r²SCAN predicts that Sc4Se2S in #65 has a width of hyperbolic range of 0.00 eV and a mean interband ε2 from 800 to 2500 nm of 31.
r²SCAN gives CsK2AuO2 in #62 a formation energy of -1.17 eV per atom.
r2SCAN+U predicts that Sr2YbMoO6 in #14 has a site moments (Yb) of 0.81 μB and a site moments (Mo) of -0.48 μB.
r²SCAN predicts that B20 RuGe in #198 has a mean Bader charge (Ru) of -0.31 e and a mean Bader charge (Ge) of 0.31 e.
r²SCAN gives ZrPdPtZn in #216 a states at the Fermi level of 0.54 per eV per atom.
r²SCAN predicts that V4WPt5 in #123 has a bulk modulus of 222 GPa.
r²SCAN gives MgPdO3 in #161 a bulk over shear modulus of 1.93, a longitudinal sound speed of 7.42 km/s, a transverse sound speed of 4.11 km/s, a mean sound speed of 4.57 km/s, a Debye temperature of 625 K and a minimum lattice thermal conductivity of 1.8 W/(m K).
r²SCAN gives BaTa2O3(PO4)2 in #166 a gap slope with pressure of 7.3 meV/GPa, a computed gap slope with log volume of -0.59 eV, a computed least direct gap slope with log volume of -0.59 eV and a hydrostatic bulk modulus of 80.8 GPa.
r2SCAN+rVV10 predicts that Rb2SnTe3 in P-1 has a hole mass (at 18° from a) of 0.55 m_e, a hole mass (at 20° from c) of 3.9 m_e and a hole mass (at 19° from b) of 6.5 m_e.
r²SCAN gives YScHf2As4 in #10 a nearest neighbours (Hf–As) of 2.70 Å, a nearest neighbours (Sc–As) of 2.77 Å and a nearest neighbours (Y–As) of 2.82 Å.
r2SCAN+rVV10 predicts that MnTiTe4 in #164 has a site moments (Mn) of 3.53 μB and a site moments (Ti) of 0.09 μB.
r²SCAN predicts that ZrNi2Ga3 in #191 has a mean interband ε2 from 800 to 2500 nm of 18.
r²SCAN predicts that CaAg2V4O12 in #125 has a distance to the next valence band of 0.00 eV.
r2SCAN+rVV10 shifted to the HSE06 gap gives C18H16Cl2N2O10 in P-1 an onset of direct absorption at 1 per μm of 2.93 eV, a computed onset above band gap of 0.11 eV, an onset of direct absorption at 10 per μm of 3.98 eV, a direct absorption at 589 nm of 0.00 per μm and an efficiency of an ideal solar cell 0.5 μm thick by direct absorption of 2.4 %.
r²SCAN gives LiBeP in P4/nmm a shear modulus of 46.1 GPa, a Young's modulus of 112 GPa, a Poisson ratio of 0.21, a density of 1.99 g/cm³, a hydrostatic bulk modulus of 63.8 GPa and a universal anisotropy index of 1.1. In the lab, it shows a density of 1.98 g/cm³ (anti-PbFCl type).
r²SCAN gives BaBe2As2 in #139 a nearest neighbours (Be–As) of 2.34 Å and a nearest neighbours (Ba–As) of 3.39 Å.